Simulation summary

HSE06 gives rhombohedral WLiNa2O3F3 in R3, #146 (remark: doubtful: the cell and its end members may not have kept one structure) a Na3WO3F3–Li3WO3F3 mixing energy (R3 endmembers as reference) of 7.280 meV atom⁻¹.